DFT-LDA predicts that the (010) Sc2InN3 surface (#15) (thickness t = 14.4 Å) (remark: doubtful: it includes the strain energy of another functional's geometry) has a surface energy of 2.4 J/m².
PET-OMAD-S (machine-learned potential) predicts that the (001) surface of Nb4SnSe8 (F-43m) (15.8 Å film) has a surface energy of 0.3 J/m².
HSE06 hybrid DFT predicts that the (110) surface of ScMoO4F (C2/m) (10.5 Å film) has a surface energy of 0.5 J/m².
MACE-MPA-0 (machine-learned potential) gives the (100) TiNi5Cu2 surface (#139) (thickness t = 5.4 Å) a surface energy of 2.0 J/m².